Simulation summary

Q: What does r2SCAN+rVV10 give for Ge on the Ga site in D03 Fe3Ga in #225 (1 in every 8 substituted)?
A: The energy of substitution is 0.18 eV.

Q: What does PBEsol+DMFT give for Nb on the Hf site (13-fold site) in Hf-Co-Zn compound Hf6CoZn2 in #189 (16.7% Nb substitution)?
A: The maximum long-time d-shell magnetic moment in the paramagnetic phase is 0.221 μB and the max. d-shell μ_inst is 1.816 μB.

Task: estimate the hybrid DFT (HSE06) result for a (100)-oriented surface of Ba1 O1 Sb2 Sr3 in #107 (film thickness 9.9 Å).
Answer: calculated direct band gap 0.728 eV

Q: What does DFT (r2SCAN) give for a (11-20)-oriented surface of ordered Ba0.5Sr0.5ZnSi0.5Sn0.5 in #156 (film thickness 4.4 Å)?
A: The mean distance to the closest neighbouring atom is 2.685 Å, the film thickness (nucleus to nucleus) is 2.708 Å and the shortest interatomic distance is 2.302 Å.